Calculated properties

At the PBE level, AuIn₂Sn₂ in C2/m, no. 12 shows a lattice constant a of 11.97 Å, a lattice parameter b of 3.367 Å, a cell parameter along the c axis of 8.614 Å, a crystal density of 8.589 g/cm³, a ⟨dNN⟩ of 3.003 Å and a lattice parameter β (conventional cell) of 132.3 °.
At the PBEsol level, NbO₄Ta in Cmmm, no. 65 (2.5 GPa) shows a lattice constant a of 6.951 Å, a lattice parameter b of 6.960 Å, a cell parameter along the c axis of 2.869 Å, a crystal density of 8.083 g/cm³, a ⟨dNN⟩ of 2.005 Å and a d_min(Nb–first shell) of 2.018 Å.